DFT results

* cubic zinc(II) sulfide, sulfur monovacancy neighboring hydrogen at an interstitial site, charge -1, atom: Zn with 3 S at 2.43 to 2.69 Å and 1 Zn at 2.44 Å, 1.9 Å from the defect: HSE06 ΔSCF on r2SCAN geometries (remark: such values missed their lab check, which had only other elements) ΔE_B(Zn 2p) relative to the perfect crystal -1.01 eV
* m-zirconium oxide, calcium substituting for zirconium neighboring tantalum substituting for zirconium, charge -2, spin 1/2, about C1 symmetry, nucleus: Ta with 7 O at 1.97 to 2.25 Å, part of the defect and with the most spin: PBEsol on HSE06 geometries spin-up minus spin-down electron count in the atom's Voronoi cell 0.456 electrons
* 29.8 H/nm² adsorbed on the initially bare 4H-SiC (11-20) surface, reaction H(g) → H(surface), 1.07 nm² cell: RPBE//r2SCAN+rVV10 (remark: r2SCAN+rVV10 missed its lab check on metals; a rebuilt layer, which a real surface needn't reach) mean differential reaction energy over the range from zero to this coverage -2.83 eV
* Ti2AlC (space group P6_3/mmc), brittle cleavage parallel to the (0001) crystallographic plane, MAX-phase structure, cut between atomic planes 2.28 Å apart, with Ti outermost on one side and Al on the other: r²SCAN (remark: r2SCAN probably overstates the clean faces' magnetism) tensile stress across the cleavage plane when rigidly opened by 1.05 Å 25.5 GPa, tensile stress across the cleavage plane when rigidly opened by 1.4 Å 14.8 GPa, tensile stress across the cleavage plane when rigidly opened by 1.9 Å 6.83 GPa, tensile stress across the cleavage plane when rigidly opened by 2.6 Å 2.46 GPa, tensile stress across the cleavage plane when rigidly opened by 3.6 Å 0.59 GPa
* Zn-substituted polar orthorhombic ZrO2 with Zn on 3.12% of cation sites and 1.56% of the O sites vacant to compensate it, (111) film at +2% biaxial strain, one quasi-random Zr31ZnO63 cell, uniform polarization reversal with oxygen crossing the cation planes, through Pbcm: DFT-LDA (remark: the same calculation in r2SCAN+rVV10 missed its lab check; real films switch at far lower fields) intrinsic coercive field from max. dE/dP along the path, forward switching 16.0 MV/cm, intrinsic coercive field from the maximum slope of the switching path, backward 14.4 MV/cm
* bare Cu2O(111), C atom (in C2H5; bonded to 3 H and C) of reacted GaEt3 (split into C4H10Ga (on O) and C2H5CuO (with CuO from the slab, with no bond to the surface)), coverage 0.81 per nm²: HSE06 ΔSCF on r2SCAN+rVV10 geometries (remark: its lab check passed, but had no case like this; another termination may be more stable; the surface is metastable, as it has a lower form; includes a rearrangement of the slab; other products may be lower) E_B(C 1s) (adsorbate-free surface E_vac = 0, calibrated to one experimental line) 289.60 eV
* dissociation of adsorbed CH3CH(CH3)OH into adsorbed CH3CH(CH2)OH and H on Pt(111): RPBE//rev-vdW-DF2 (remark: the reactant is unbound in this method, so this means little) barrier height from the adsorbed reactant to the transition state 1.07 eV
* gallium zinc oxide (amorphous, 1 Ga per 1 Zn), Zn atom (bonded to 4 O; 2.68 Å from the defect) at interstitial H (charge +1; as a hydroxyl; nearest metals Zn at 2.4 Å, Zn at 2.4 Å, Zn at 2.4 Å, Zn at 2.7 Å and Ga at 2.7 Å): HSE06 on r2SCAN geometries (remark: such values missed their lab check; a learned potential made the glass) QCC C_Q for Zn-67 -29.3 MHz
* SnSSe/GaSe (top/bottom) heterobilayer, AbbA BcA, SnSSe layer sequence Se-Sn-S from below, sites lettered from the bottom, anions in capitals, strained to a common lattice: r2SCAN+rVV10 (remark: not checked against measurements) distance from the top atomic plane of the lower layer to the bottom atomic plane of the upper layer 3.265 angstrom, ΔV (top vacuum − bottom vacuum) -355.7 mV, ω_shear (rigid layers) 14.0 cm-1, rigid-layer breathing mode frequency 26.8 cm-1, electron transfer from the bottom layer to the top layer 1.78 ×10¹² cm⁻²
* gas-phase dissociation CoF(iPr-amd) → CoF + iPr-amd, iPr-amd: N,N'-diisopropylacetamidinato: B2GP-PLYP-D3(BJ)//ωB97X-D3(BJ) (remark: not checked against measurements; a ground state's spin is unsure) bond cleavage energy at 0 K 4.41 eV
* W on Ga's site with added H near the interface of amorphous Al2O3 on β-Ga2O3(-201), 0.3 Å into the β-Ga2O3 from interface 1: HSE (remark: one site in one model; not checked against measurements) binding energy (positive if bound) relative to interstitial H 4.3 Å into the β-Ga2O3 (Fermi level at the CBM of β-Ga2O3) 1.32 eV
* metallic rhodium (space group Fm-3m), foreign Co atom on the (111) crystal face, unreconstructed, with the B step (close-packed, with a triangular microfacet), on the vicinal (332) surface with terraces 12.3 Å wide, one Co per 8.0 Å of step, with Co in place of a top-layer Rh atom in the terrace's middle: LDA on rescaled PBEsol geometries Co site moment, m(Co) 1.5 Bohr magnetons